First-principles data

r2SCAN run on SiBC2 (P-4m2) finished: r.m.s. velocity on the Fermi surface = 6.98 10⁵ m/s, a-axis plasma frequency = 6.91 eV, unscreened plasma frequency along b = 6.91 eV, unscreened plasma frequency along c = 5.58 eV
a photodiode's simulation (drift-diffusion, with HSE06's gap and AMSET on r2SCAN's bands) run on InCaBaSbO6 (P2_1), wavelength: 266, thickness: 1200, diameter: 40, bias: 3, gap: HSE06, bands: semilocal finished: photodiode 3 dB bandwidth = 8.41 GHz, QE at 266 nm = 100 %, bandwidth-efficiency product = 8.41 GHz, saturation photocurrent per unit area = 1405.8 A/cm²
r2SCAN run on Be2PN3 (Cmc2_1) finished: largest squared coupling factor of the longitudinal thickness mode = 0.1 %, piezoelectric charge coefficient d_33 along the direction of its maximum = 0.4 pC/N, e_33,max = 0.15 C m⁻², largest transverse piezoelectric stress coefficient e31,f of a film clamped in plane = 0.21 C m⁻², g_33,max = 5.3 mV m/N, (e31,f²/ε)_max = 0.6 GPa
r2SCAN run on MgLiB4 (P6/mmm), spin-orbit: if heavy finished: α²F-weighted log-average phonon energy from r2SCAN, including any correction for SOC = 59.4 meV, clean-limit λ_L (r2SCAN, SOC-corrected where applicable) = 37 nm, intrinsic coherence length ξ_0 (r²SCAN, SOC-corrected where applicable) = 36 nm, r2SCAN pairing gap variation over the Fermi surface, with spin-orbit correction if any = 146 %, product λ⟨ω²⟩ of EPC constant and mean square phonon frequency in r2SCAN, with any SOC correction = 3174 meV²
r2SCAN+rVV10 run on Zr6TeS17 (Pm) finished: energy relative to competing phases = 53 meV atom⁻¹
r2SCAN+rVV10 run on Ac3NaGeTe3 (Pm-3m) finished: bulk modulus K = 48 GPa
HSE06 run on TiAl2BeO6 (Pnma) finished: calculated band gap = 5.16 eV
r2SCAN run on MgSiN2 (Pmc2_1) finished: magnetization M = 0.00 Bohr magnetons per atom